At the r2SCAN meta-GGA level, NaLi2Tl3Cu2In2S10 (C2) shows a mean atomic volume of 23.4 Å³ per atom. At the r2SCAN meta-GGA level, ZnAl intermetallic (R-3m) shows a mean atomic volume of 15.2 Å³ per atom. At the r²SCAN+rVV10 level, K$_3$YRh$_2$Te$_6$ (potassium yttrium rhodium telluride) (C2/m) shows a mean atomic volume of 30.1 Å³ per atom. At the r2SCAN meta-GGA level, CaZr$_3$N$_4$ (calcium zirconium nitride) (Pm-3m) shows a mean atomic volume of 12.4 Å³ per atom.